{"formula": "Ba2AuAl4Si3", "sg": "P-4m2, tetragonal", "xc": "DFT (r2SCAN)", "resistivity–mean free path product along the worst axis [×10⁻¹⁶ Ω m²]": 117}
{"formula": "Hf3Ir2Zn", "sg": "Cmmm, orthorhombic", "xc": "DFT (r2SCAN)", "resistivity–mean free path product along the worst axis [×10⁻¹⁶ Ω m²]": 18.3}
{"formula": "La4CoNi3", "sg": "Pmm2, orthorhombic", "xc": "DFT (r2SCAN)", "resistivity–mean free path product along the worst axis [×10⁻¹⁶ Ω m²]": 34.5}
{"formula": "ScHf4Se8", "sg": "R-3m, rhombohedral", "xc": "DFT (r2SCAN)", "resistivity–mean free path product along the worst axis [×10⁻¹⁶ Ω m²]": 49.5}
{"formula": "WPt4Cu", "sg": "C2/m, monoclinic", "xc": "DFT (r2SCAN)", "resistivity–mean free path product along the worst axis [×10⁻¹⁶ Ω m²]": 17.2}
{"formula": "BaRhPdSn2", "sg": "P4/nmm, tetragonal", "xc": "DFT (r2SCAN)", "resistivity–mean free path product along the worst axis [×10⁻¹⁶ Ω m²]": 39.9}
{"formula": "CaMg2Cu4", "sg": "I4/mmm, tetragonal", "xc": "DFT (r2SCAN)", "resistivity–mean free path product along the worst axis [×10⁻¹⁶ Ω m²]": 14.5}
{"formula": "ZrNi4P2", "sg": "P42/mnm", "xc": "DFT (r2SCAN)", "resistivity–mean free path product along the worst axis [×10⁻¹⁶ Ω m²]": 12.7}